Computed values

Task: estimate the BEEF-vdW result for monoclinic Rh2As2TeSe (space group No. 4).
Answer: elastic Debye temperature θ_D 363.0 K

Task: estimate the PBEsol result for monoclinic HfZr2N3 (space group No. 11).
Answer: elastic Debye temperature θ_D 595.6 K

Task: estimate the PBEsol result for TiPdP (space group Pnma).
Answer: elastic Debye temperature θ_D 437.0 K

Q: What does PBEsol give for Sc3Co2Si4 (space group C2/m)?
A: The elastic Debye temperature θ_D is 574.3 K.

Task: estimate the PBEsol result for VRu2Zn (space group Immm).
Answer: elastic Debye temperature θ_D 421.3 K

Task: estimate the PET-MAD-S 1.6 (machine-learned potential) result for monoclinic YLuSi2 (space group No. 6).
Answer: elastic Debye temperature θ_D 366.4 K

Task: estimate the PET-MAD-S 1.6 (machine-learned potential) result for Sr4PSbICl (space group P2/m).
Answer: elastic Debye temperature θ_D 204.8 K

Q: What does PBEsol give for orthorhombic Pd4Au (space group No. 71)?
A: The elastic Debye temperature θ_D is 253.0 K.